nickel monoaluminide [No. 221], free-standing 1.29 nm thick (100) film, 9 atomic planes, Al termination on each side, ordered O adsorption on the top surface at 6.1 atoms nm⁻² / DFT-r2SCAN (remark: not checked against measurements) / adsorption energy per O atom (against ½ O2, negative if bound, without zero-point energy) -3.96 eV
rhodium aluminide [No. 221], free-standing 0.63 nm thick (110) film, thickness: 3 atomic layers, adsorbate: O (ordered, top side only), coverage: 8 atoms/nm² / PBEsol on rescaled r²SCAN geometries (remark: not checked against measurements) / adsorption energy per O atom (against ½ O2, negative if bound, without zero-point energy) -3.00 eV